formula & case & method & remark & energy change on ligand uptake [eV] \\
\hline
β-ZrF$_4$(100) decorated with a single ZrF$_4$ unit & reaction Zr(dmae)2* + F* + Hdmae(g) → Zr(dmae)3* + HF(g) (dmae = 2-dimethylaminoethoxide) at the added Zr atom (originally bonded to 6 F), lateral cell area of 1.54 nm² & r²SCAN+rVV10 & not checked against measurements & -0.20 \\